Simulation summary

## second transition state in the aqueous cleavage of the Si-O bond of SiF3-OPO(OH)2 (a cluster model of phosphosilicate glass) by HF2⁻, 3 further explicit waters, etchant at 1 mol/L, associative path; at this point: 2 H transfers
ωB97M-V/SMD//B3LYP-D4 results
Wiberg bond index (WBI) for the Si-O bond to the departing group: 0.64
intrinsic atomic orbital partial charge on the central silicon atom: 2.04 e
leaving-oxygen IAO charge: -0.99 e

## gas-phase dissociative electron attachment e⁻ + GaBr3(NHMe2) → GaBr2(NHMe2) + Br⁻
r²SCAN-D4//ωB97X-D3(BJ) results
remark: not checked against measurements
thermodynamic energy threshold E_thr at 0 K: 0.51 eV